DFT results

HSE06 predicts that VRuIrGa [No. 216] (under an applied pressure of 4.5 GPa) has a volume of 13.3 Å³ per atom.

rVV10 predicts that Mg2Sc2Au2AgZn [P-4m2] has a volume of 18.9 Å³ per atom.